DFT results

Within DFT-r2SCAN, Pd₄RhFe₅ (P4/mmm, #123) is found to have a volume of 13.7 Å3/atom.
AlGa₆ (P4/nbm, #125) was studied in DFT-r2SCAN, where its volume equals 18.9 Å3/atom.